Calculated properties

ScPdPtGa in F-43m, cubic, neutral V_{Pd} center, under palladium-rich conditions by r2SCAN → unrelaxed formation energy 0.86 eV, change of net moment 0.0 μB
C10H14B2CdCl4N2O4 in P-1, triclinic, V_{H} center, on the 2i (0.47, 0.52, 0.9) site by DD-RSH-CAM → transition level above valence band (+1/0) 4.29 eV, transition level below conduction band (+1/0) 1.29 eV, transition level above valence band (0/-1) 4.33 eV, transition level below conduction band (0/-1) 1.25 eV